r2SCAN ΔSCF on r2SCAN+rVV10 geometries run on hydroxylated α-cristobalite SiO2(101) (single silanols, 4.9 OH/nm²), surface O atom (bonded to Si, and to Hf of the adsorbate; 0.4 Å below the adsorbate-free surface's top heavy atom) beside the adsorbed product of the step O-Hf(C5H5)(NMe2)2* + iPrOH → O-Hf(C5H5)(NMe2)(OiPr)* + HNMe2 (earlier: HfCp(NMe2)3 binds at O-H and loses NMe2 as HNMe2), at a coverage of 0.61/nm² (remark: its lab check passed, but had no case like this; the product may have lower forms) finished: O 1s core ionization energy (relative to the vacuum level of the surface with no adsorbate, calibrated using one experimental peak) = 536.50 eV, O 1s binding energy shift relative to the substrate peak = -1.47 eV, O 1s initial-state shift vs. the substrate line = -0.77 eV, final-state contribution to the O 1s core-level shift relative to the substrate peak = -0.70 eV